CSi [I2$_{1}$2$_{1}$2$_{1}$], P = 10 GPa by HSE06 (remark: doubtful: the k-points may have missed a band edge, or a crossing of bands) => computed band gap E$_{g}$ 0.17 eV [experimental value: CSi (8H, P63mc) at ambient pressure: band gap 2.86 eV (indirect, exciton gap)]
Au$_{2}$MgMnN$_{2}$Ni$_{4}$ [I4/mmm] by r²SCAN (remark: not the ground state) => ρ 10.40 g/cc, ⟨d$_{NN}$⟩ 2.090 Å, lattice parameter along the a axis 5.408 Å, lattice parameter c 8.034 Å, Mg–neighbour distance averaged over the 2 closest atoms 2.107 Å, Mn–neighbour distance averaged over the 2 closest atoms 1.910 Å
AlGaPoSe$_{4}$ [I-4] by PET-MAD-S 1.6 (machine-learned potential) => bulk modulus K 22 GPa
As$_{2}$Cu$_{6}$O$_{6}$SSe [R3] by GGA-PBEsol => enthalpy of formation -0.33 eV atom⁻¹
CuO$_{4}$V$_{2}$ [Fd-3m] by r2SCAN+rVV10 (remark: not the ground state) => atomic volume 10.2 A^3/atom
Na2LiAg3C6 [R32], +2.25% uniaxial strain along [11-20] by PET-MAD-S 1.6 (machine-learned potential) => atomic volume 20.0 A^3/atom
AlCuS$_{2}$ [P6$_{3}$/mmc], uniaxially strained by +2.4% along [11-20], zero transverse strain by r²SCAN => min. optical phonon freq. at Γ (imag. as negative) 28.94 cm^-1, average electronic part of the relative permittivity 6.170, direction-averaged n(0) 2.484 [experimental value: unstrained AlCuS2 (chalcopyrite, I-42d): refractive index 2.4]
Cu$_{4}$KP$_{3}$ [R-3m] by PBEsol+DMFT => largest long-lived d-shell local moment in the paramagnetic state 0.010 μB, maximum instantaneous local moment of a d shell 0.437 μB, quasiparticle mass enhancement 1/Z 1.003
CCaN$_{2}$ [P6$_{3}$/mmc] by GGA-PBEsol => bulk modulus K 75 GPa
Cu$_{2}$SSc$_{2}$Te$_{3}$ [C2] by r²SCAN (remark: without LO-TO splitting) => top zone-centre optical mode 372 cm^-1
Be$_{2}$CdSe$_{4}$Zn [P3m1] by GAM => single-crystal elastic constant C13 26.97 GPa, single-crystal elastic constant C33 121.0 GPa, single-crystal elastic constant C44 22.37 GPa, Poisson's ratio from the Hill-averaged bulk and shear moduli 0.281, longitudinal wave velocity of the polycrystalline aggregate 4.310 km s⁻¹, v$_{t}$ (polycrystal) 2.379 km s⁻¹
Cu$_{2}$PdZn [Fm-3m] by GGA-PBEsol => enthalpy of formation -0.17 eV atom⁻¹
HfS$_{4}$Sn [I-4] by r2SCAN+rVV10 => m$_{e}$* 0.61 m_0
Al$_{3}$As$_{3}$GaSb [R3m] by vdW-DF-cx (remark: doubtful: it includes the strain energy of another functional's geometry) => enthalpy of formation -0.36 eV atom⁻¹
HgMgS$_{2}$ [R-3m], +1% isotropic strain within the (0001) plane by HSE06 => computed lowest direct band-gap energy E$_{dir}$ 3.126 eV
AlInGa2N2As2 [Pm], +4.5% biaxial strain in the (001) plane by r²SCAN => longest Ga–neighbour distance in the first coordination sphere 2.071 Å, out-of-plane strain ε$_{⊥}$ for the (001) orientation -2.967 %